First-principles data

Calculations on the band of the rock of CH3 bonded to N (mixed with the antisymmetric N-C stretch of CH3 bonded to N; the lower in wavenumber of 2 such; 12 modes per cell) at the reacting site after the step Hf(NMe2)4 → Hf(NMe2)3* + NMe2* on clean AlN(10-10) (cell area 0.9 nm²) with r2SCAN+rVV10 (remark: the product may have lower forms) yield a band composition (share of the assigned motion) of 77 %.
With optB88-vdW on rev-vdW-DF2 geometries, we obtain for an ordered monolayer of the phosphonic acid C4H11O3P (R-PO(OH)2 → RPO3H* + H*, R = butyl, H* on a surface anion) on bare tetragonal SrTiO3(001), SrO-ended (remark: not checked against measurements; a small difference, which magnifies errors; at one density or more, protons moved, so the layer isn't quite the equation's product; at one density or more, includes a rearrangement of the surface) an incremental reaction energy per added molecule (2.20 → 3.30 nm⁻², negative if exothermic) of -2.4 eV.
Calculations on the reaction Rh(Me-amd)(CO)2* + O* → Rh(Me-amd)(CO)* + CO2* on Rh(111) (Me-amd: N,N'-dimethylacetamidinate) with harmonic transition-state theory on r2SCAN+rVV10//rev-vdW-DF2 (remark: the same calculation in rev-vdW-DF2 missed its lab check on barriers; a ligand is bound by another atom than usual; the saddle is only one stage's, and another may be higher; DFT didn't follow the whole path; the slab's lower magnetic state isn't used) yield a log10 of the forward rate constant in s⁻¹ at 200 °C, per site at unit coverages of -5.1, a log10 of the forward rate constant in s⁻¹ at 300 °C, per site at unit coverages of -1.8 and a log10 of the forward rate constant in s⁻¹ at 400 °C, per site at unit coverages of 0.6.
With transition-state theory on r2SCAN+rVV10, we obtain for one Ar atom in a-LaAlO3 (at one cell's bottleneck, in a ring of 3 Al, 2 La and 5 O atoms, centred 1.95 Å from the nearest atom of the undisturbed glass, closest contact Ar to O 2.56 Å) (remark: not checked against measurements; a learned potential made the glass; bonds of the glass change; uncertain by an order of magnitude or more; a real film may be far more permeable) a base-10 logarithm of the gas permeability of that cell in mol/(m·s·Pa) at 25 °C in the dilute limit of -64.0, a base-10 logarithm of the gas permeability of that cell in mol/(m·s·Pa) at 200 °C in the dilute limit of -45.6 and a base-10 logarithm of the gas permeability of that cell in mol/(m·s·Pa) at 400 °C in the dilute limit of -36.3.
With r2SCAN, we obtain for Sn diffusion by exchange with a vacancy in cubic OsAl [No. 221] (at an Al lattice site with a paired Al vacancy, rich limits bounded by the pure elements or by spontaneously forming vacancies, no competing compounds included) (remark: this method missed its lab check; an upper bound; diffusion in real samples may be far faster) a diffusion activation energy at the equilibrium vacancy concentration under Os-rich conditions of 6.00 eV and a diffusion activation energy at the equilibrium vacancy concentration under Al-rich conditions of 6.88 eV.
Calculations on a nearest-neighbor Sc_Hf–Y_Hf pair in ordered Hf0.5Zr0.5O2 [No. 7] (polar orthorhombic phase, Hf and Zr in alternate (001) planes, charge -1, spin 1/2, about C1 symmetry, nucleus: Hf with 7 O at 2.08 to 2.23 Å, 3.58 Å from the atom with the most spin) with HSE06 (remark: this charge is never the stable one) yield a Voronoi spin population of the atom of -0.005 electrons and a N_d↑ − N_d↓ in the atom's PAW sphere of -0.005 electrons.
With r2SCAN+rVV10, we obtain for the GeCl4/monoclinic ZrO2(-111) adsorption system, bare surface (adsorbed as the whole molecule, 0.75 per square nanometre) (remark: at best metastable, as a reacted form is lower in r2SCAN+rVV10) a surface deformation energy of 1.87 eV, an adsorbate strain energy (distortion/interaction analysis) of 2.99 eV, an E_int between the deformed adsorbate and surface of -6.63 eV, an adsorption energy contribution from nonlocal vdW correlation of -0.55 eV, a change in zero-point vibrational energy on adsorption of 0.03 eV and a highest harmonic vibrational frequency of the adsorbate of 434 cm-1.
Calculations on the band of the C-H stretch of CH3 bonded to C (the lower in wavenumber of 2 such; one mode per cell) at the reacting site before the step Et* → CH2=CH2* + H* (earlier: Et is adsorbed alone) on clean (110) surface of molybdenum (cell area 1.1 nm²) with PBEsol (remark: such values missed their lab check in r2SCAN+rVV10) yield an ω_harm of 2140 cm-1.
With r2SCAN+rVV10, we obtain for an antipolar Pbca Hf0.5Zr0.5O2 (001) slab in vacuum (6 cation layers) ((hkl) relative to a 10.0 Å × 5.2 Å × 5.1 Å cell, planes alternately Hf and Zr, adsorbate-free, 2 Y on Hf sites with 1 V_O per 53 Å² cell, dopants one cation layer below the surface) (remark: this method missed its lab check; includes a lasting rearrangement of the host; includes a rearrangement of a face with the dopants in the middle) an E_seg (vs. film center, negative = favorable) of -0.531 eV per Y.
Calculations on Zn diffusion by exchange with a vacancy in cubic HfC [No. 225] (at a Hf lattice site with a paired Hf vacancy, rich limits bounded by the pure elements or by spontaneously forming vacancies, no competing compounds included) with optB86b-vdW on r2SCAN geometries (remark: the same calculation in r2SCAN missed its lab check; diffusion in real samples may be far faster) yield a diffusion activation energy at the equilibrium vacancy concentration under Hf-rich conditions of 11.18 eV and a diffusion activation energy at the equilibrium vacancy concentration under C-rich conditions of 9.76 eV.
Calculations on a nearest-neighbor Cu_Zn–Li_i pair in ZnO (charge 0, Cs symmetry, local vibrational mode: the 2nd highest of 7) with r2SCAN (remark: its lab check passed, but had no case like this) yield a harmonic vibrational wavenumber of 658 cm-1 and a harmonic frequency with ⁶Li replacing ⁷Li at the defect's Li site of 694 cm-1.
Calculations on B1-phase AlN with Zn occupying 25% and Ge occupying 25% of cation sites (zero stress, one Al24Zn12Ge12N48 special quasirandom structure (SQS)) with HSE06 on r2SCAN+rVV10 geometries (remark: not checked against measurements) yield a VBO vs. wurtzite phase, anion-site alignment of -0.35 eV and a ΔCBM vs. wurtzite, anion alignment of -0.35 eV.
Calculations on vanadium at the Pb position in antiferroelectric PbZrO3 (4h Wyckoff site, 8 O neighbours, mean distance 2.73 Å) with r2SCAN with HSE06 band edges (remark: this method missed its lab check on levels) yield a ZPL (h⁺ capture at q = +1) of 2.03 eV, a relaxation energy for hole capture in charge state +1 of 1.20 eV, an avg. phonon energy (h⁺ capture at q = +1) of 62 meV, a HR factor S, lower limit (h⁺ capture, charge state +1) of 19.4, a classical activation energy for non-radiative capture of a hole by the defect with charge +1 of 0.14 eV and an emission FWHM at 300 K for hole capture in charge state +1 of 0.70 eV.
With DD-r2SCAN, we obtain for a nearest-neighbor Zr_Si–O_i pair in quartz (SiO2) [No. 154] (net magnetization 2 μB (q = +2), 1 μB (q = +1)) (remark: it has rearranged away from the named sites; one vibration describes it poorly; such barriers missed their lab check, and real ones can be far lower) a classical barrier to hole trapping by the defect in charge state +1, from configuration-coordinate curves of 0.01 eV and a Marcus-theory energy barrier to hole capture, initial charge +1 of 0.00 eV.
Calculations on the gas-phase ligand exchange TaH3Cp2 + SiH3N(CH3)2 → TaH2(N(CH3)2)Cp2 + SiH4 with transition-state theory with Eckart tunneling on PW6B95-D3(BJ)//ωB97X-D3(BJ) (remark: not checked against measurements) yield a log₁₀[k_∞(100 °C)/(cm³ molec⁻¹ s⁻¹)] of -32.9, a log₁₀[k_∞(200 °C)/(cm³ molec⁻¹ s⁻¹)] of -29.4, a log₁₀[k_∞(300 °C)/(cm³ molec⁻¹ s⁻¹)] of -27.2 and a log₁₀[k_∞(400 °C)/(cm³ molec⁻¹ s⁻¹)] of -25.5.
With ωB97X-D3(BJ), we obtain for gaseous VH(N(CH3)2)3 a dipole moment of 2.01 D.
With r2SCAN+rVV10, we obtain for the reaction HCl(g) → Cl* + H* (dissociative adsorption; Cl goes to the In adatom and H to the In rest atom) at an adatom and the nearest rest atom (bare In and bare In) on clean (2×2)-reconstructed InN(0001) with indium adatoms (1.30 nm² surface cell) (remark: the path was followed in a higher electronic state; the surface has already gained unpaired spins) a zero-point vibrational energy (ZPVE) correction to the barrier height, measured from the adsorbed state of -0.05 eV and a zero-point correction to E_ads before reaction of 0.01 eV.
Calculations on an As vacancy near the interface of HfO2 on GaAs(110) (7.1 Å into the GaAs from interface 1, the upper (110) face of GaAs against HfO2, at a site bonded to 4 Ga) with HSE06 (remark: one site in one model; a metastable level; this method missed its lab check; includes rebonding) yield a vertical charge transition level above the GaAs VBM (charge +1 → 0) of 1.18 eV, an energy gained by relaxing the defect in charge state 0 from the geometry of charge state +1 of 0.44 eV, a vertical charge transition level above the GaAs VBM (charge 0 → +1) of 0.31 eV, an energy gained by relaxing the defect in charge state +1 from the geometry of charge state 0 of 0.43 eV and a 1D configuration coordinate offset ΔQ, charge states +1/0 of 5.6 amu^½ Å.
Calculations on the breaking of the Ge-O bond in a cluster model of SiGe, Ge(SiH3)3-OH, on reaction with HF2⁻ in the aqueous phase (3 additional explicit water molecules, 1 M etchant, associative mechanism) with LC-ωPBE-D3(BJ)/SMD//B3LYP-D4 (remark: this method missed its lab check; the change with temperature is unreliable) yield a log10 k (Eyring, per bond, k in s⁻¹, 80 °C, 1 M etchant) of 4.5.
With harmonic transition-state theory on r2SCAN+rVV10//rev-vdW-DF2, we obtain for SiClI(ads) → SiI(ads) + Cl(ads) on NiSi(010) (Ni/Si termination, b < a < c) (remark: the same calculation in rev-vdW-DF2 missed its lab check on barriers) a log10 of the forward rate constant in s⁻¹ at 200 °C of 4.8, a log10 of the forward rate constant in s⁻¹ at 300 °C of 6.2, a log10 of the forward rate constant in s⁻¹ at 400 °C of 7.1 and a log10 of the reverse reaction rate per site in s⁻¹ at unit coverages and 300 °C of 4.6.
With DD-r2SCAN, we obtain for a nearest-neighbor Mn_Ga–F_i pair in GaN (charge-state-specific ground-state geometry) (remark: not checked against measurements) an algebraically smallest eigenvalue of P_ij, the elastic dipole tensor, in the 0 charge state (positive if the crystal expands) of 6.0 eV, a median of the three elastic dipole tensor eigenvalues for the defect with charge 0 (positive when the crystal tends to expand) of 8.2 eV and a maximum eigenvalue of the elastic dipole tensor P_ij for q = 0 (positive = expansive) of 13.1 eV.
Calculations on an O atom (in CH3O; bonded to C, and to 3 Ti of the surface) of reacted MeOH (split into CH3O (on Ti) and H (on Ti)) on clean (0001) surface of titanium (adsorption density 0.84 nm⁻²) with PBEsol ΔSCF on r2SCAN+rVV10 geometries (remark: not checked against measurements; other products may be lower) yield a core-level O 1s binding-energy shift (relative to O bonded to H and C in gaseous MeOH, after adding the adsorbate-free surface's work function) of -2.14 eV.
Calculations on a S_O center in β-Ga2O3 (charge +3, spin 1/2, on the O site with 3 Ga at a mean 1.91 Å, about C1 symmetry, nucleus: Ga with 5 O at 1.88 to 2.03 Å, 2.92 Å from the atom with the most spin) with PBEsol on HSE06 geometries (remark: this charge is never the stable one) yield a ⁶⁹Ga quadrupole coupling constant of 20.3 MHz and a Voronoi spin population of the atom of 0.005 electrons.
Calculations on a Re_Al center in sapphire (Al2O3) (charge +1, spin 3/2, about C3 symmetry, nucleus: Al with 6 O at 1.85 to 1.98 Å, 3.53 Å from the atom with the most spin, mean of 3 alike) with PBEsol on HSE06 geometries (remark: the isotropic part lacks core polarization) yield an a_iso(²⁷Al) of 4.55 MHz and a ²⁷Al anisotropic hyperfine constant b (A∥ = a + 2b) of 0.67 MHz.